At the HSE06 level, Cs3LiV2Cl9 in C2/m shows a theoretical min. direct gap of 0.58 eV.
According to r2SCAN, V2Ni9Si in P4/mmm has a plasma frequency ω_p of 2.00 eV, an RMS Fermi velocity of 1.38 ×10⁵ m/s, a bulk resistivity × electron mean free path of 19.0 ×10⁻¹⁶ Ω m², a lowest plasma frequency ω_p of 1.64 eV, a largest intraband plasma frequency of 2.15 eV and a resistivity × MFP along the best axis of 16.6 ×10⁻¹⁶ Ω m².
At the HSE06 level, LaCrO4F in C2/m shows a theoretical bandgap energy of 3.94 eV.
At the r2SCAN level, Zr6FeRu5 in Immm shows an avg. Bader vol. (Zr) of 13.3 Å3, an avg. Bader vol. (Fe) of 17.2 Å3 and an avg. Bader vol. (Ru) of 21.8 Å3.